Computed values

1. 4H-SiC, complex of an Al dopant on a Si site and a vanadium dopant on a Si site, charge-state-specific ground-state geometry: HSE06 (remark: the pair may not be bound; not checked against measurements) lowest principal value of the elastic dipole (positive if it expands the crystal) (charge -2, Fermi level at the valence band top) 13.8 eV, middle principal value of the elastic dipole (positive if it expands the crystal) (charge -2, Fermi level at the valence band top) 13.8 eV, highest principal value of the elastic dipole (positive if it expands the crystal) (charge -2, Fermi level at the valence band top) 17.0 eV